DFT results

| Compound | Functional | Remark | Energy of dissociation at 0 K [eV] |
|---|---|---|---|
| gas-phase dissociation MoMe(CO)2⁻ → Mo(CO)2⁻ + CH3 | ωB97M-V//ωB97X-D3(BJ) | not checked against measurements; unsure, as CCSD(T) disagrees; a ground state's spin is unsure | 3.02 |